Computed values

We ran r2SCAN on NiAs-type PtBi (space group P63/mmc) and found that its superconducting temperature at other mu star (0.10) is 1.2 K and its superconducting temperature at other mu star (0.16) is 0.40 K. When NiCu<sub>3</sub> (space group Pmmm) is calculated with r2SCAN, the superconducting temperature at other mu star (0.10) is 0.00 K and the superconducting temperature at other mu star (0.16) is 0.00 K.